{"formula": "alpha-Al2O3", "sg": "R-3c, #167", "case": "Ru_i center, charge -1, spin 1/2, about C1 symmetry, nucleus: Ru with 4 O at 2.01 to 2.52 Å and 3 Al at 2.19 to 2.28 Å, part of the defect and with the most spin", "xc": "DD-PBE0 on HSE06 geometries", "remark": "transition-metal guests' couplings missed their lab check; this charge is never the stable one; the orbital term is left out, and may be large", "A_iso(¹⁰¹Ru) [MHz]": -95.2, "dipolar hyperfine coupling T of ruthenium-101 (A∥ = a_iso + 2T) [MHz]": 24.0}
{"formula": "rutile GeO2", "sg": "P42/mnm", "case": "Ru on Ge's site, charge 0, spin 1, about D2h symmetry, nucleus: Ru with 6 O at 1.95 Å, part of the defect and with the most spin", "xc": "PBEsol on HSE06 geometries", "remark": "transition-metal guests' couplings missed their lab check; the orbital term is left out, and may be large", "A_iso(¹⁰¹Ru) [MHz]": 51.4, "dipolar hyperfine coupling T of ruthenium-101 (A∥ = a_iso + 2T) [MHz]": -17.0}